Computed values

Within r²SCAN, monoclinic YCu2Te3 in C2/m (remark: without scattering by electrons) is found to have an a-axis lattice thermal conductivity at room temperature (r2SCAN, phonon BTE) of 1.19 W/m·K, a phonon thermal conductivity along b at room temperature from r²SCAN Boltzmann transport calculations of 2.01 W/m·K, a κ_L,c(300 K) from DFT (r2SCAN) + phonon BTE of 0.81 W/m·K, an average lattice thermal conductivity κ_L at room temperature without isotope scattering (Boltzmann transport equation, r2SCAN) of 1.36 W/m·K and a maximum directional lattice thermal conductivity at room temperature from the Boltzmann transport equation with r2SCAN of 2.01 W/m·K.